Simulation summary

Nb$_{4}$Ge$_{2}$C (Pbam) | r²SCAN | mean Bader effective charge Q$_{B}$ of Nb 0.99 e | mean Bader effective charge Q$_{B}$ of Ge -1.04 e | mean Bader effective charge Q$_{B}$ of C -1.89 e
FeRb$_{2}$IF$_{6}$ (I4/mmm) | r²SCAN+U | mean Bader effective charge Q$_{B}$ of Rb 0.93 e | mean Bader effective charge Q$_{B}$ of Fe 2.12 e | mean Bader effective charge Q$_{B}$ of I 0.69 e | mean Bader effective charge Q$_{B}$ of F -0.78 e
PuRb$_{6}$I$_{8}$ (R-3) | r²SCAN+U | mean Bader effective charge Q$_{B}$ of Rb 0.84 e | mean Bader effective charge Q$_{B}$ of Pu 1.41 e | mean Bader effective charge Q$_{B}$ of I -0.80 e
Y3CoAlS7 (P63) | r²SCAN | mean Bader effective charge Q$_{B}$ of Y 2.06 e | mean Bader effective charge Q$_{B}$ of Co 0.94 e | mean Bader effective charge Q$_{B}$ of Al 2.36 e | mean Bader effective charge Q$_{B}$ of S -1.35 e
Ir$_{2}$RuSc$_{3}$Ge$_{3}$ (Amm2) | r²SCAN | mean Bader effective charge Q$_{B}$ of Sc 1.61 e | mean Bader effective charge Q$_{B}$ of Ru -0.71 e | mean Bader effective charge Q$_{B}$ of Ir -1.21 e | mean Bader effective charge Q$_{B}$ of Ge -0.57 e
C20H28AuS6 (P-1) | r²SCAN+rVV10 | mean Bader effective charge Q$_{B}$ of Au 0.42 e | mean Bader effective charge Q$_{B}$ of C -0.06 e | mean Bader effective charge Q$_{B}$ of H 0.01 e | mean Bader effective charge Q$_{B}$ of S 0.09 e
Li3GaF6 (Pna21) | r²SCAN | mean Bader effective charge Q$_{B}$ of Li 0.92 e | mean Bader effective charge Q$_{B}$ of Ga 2.20 e | mean Bader effective charge Q$_{B}$ of F -0.83 e
Y$_{2}$GeCl$_{8}$ (C2/m) | r²SCAN+rVV10 | mean Bader effective charge Q$_{B}$ of Y 2.18 e | mean Bader effective charge Q$_{B}$ of Ge 1.19 e | mean Bader effective charge Q$_{B}$ of Cl -0.69 e
Pd$_{2}$La$_{6}$O (P2$_{1}$/c) | r²SCAN | mean Bader effective charge Q$_{B}$ of La 0.88 e | mean Bader effective charge Q$_{B}$ of Pd -1.92 e | mean Bader effective charge Q$_{B}$ of O -1.45 e
Ni$_{2}$MgLa$_{2}$ (Immm) | r²SCAN | mean Bader effective charge Q$_{B}$ of La 1.04 e | mean Bader effective charge Q$_{B}$ of Mg 1.05 e | mean Bader effective charge Q$_{B}$ of Ni -1.56 e
Ni$_{2}$BaGe (Pmmn) | r²SCAN | mean Bader effective charge Q$_{B}$ of Ba 1.17 e | mean Bader effective charge Q$_{B}$ of Ni -0.37 e | mean Bader effective charge Q$_{B}$ of Ge -0.43 e
ZrHf$_{6}$Sc (Amm2) | r²SCAN | mean Bader effective charge Q$_{B}$ of Sc 1.24 e | mean Bader effective charge Q$_{B}$ of Hf -0.26 e | mean Bader effective charge Q$_{B}$ of Zr 0.31 e
RbK2Bi (P-6m2) | r²SCAN+rVV10 | mean Bader effective charge Q$_{B}$ of Rb 0.66 e | mean Bader effective charge Q$_{B}$ of K 0.70 e | mean Bader effective charge Q$_{B}$ of Bi -2.05 e
Ca3Ir2C (C2/c) | r²SCAN | mean Bader effective charge Q$_{B}$ of Ca 1.35 e | mean Bader effective charge Q$_{B}$ of Ir -1.51 e | mean Bader effective charge Q$_{B}$ of C -1.03 e
YbS$_{2}$Cl$_{2}$ (P-1) | r²SCAN+rVV10 | mean Bader effective charge Q$_{B}$ of Yb 1.78 e | mean Bader effective charge Q$_{B}$ of S -0.13 e | mean Bader effective charge Q$_{B}$ of Cl -0.77 e
NiSrC$_{2}$ (Amm2) | r²SCAN | mean Bader effective charge Q$_{B}$ of Sr 1.45 e | mean Bader effective charge Q$_{B}$ of Ni 0.18 e | mean Bader effective charge Q$_{B}$ of C -0.82 e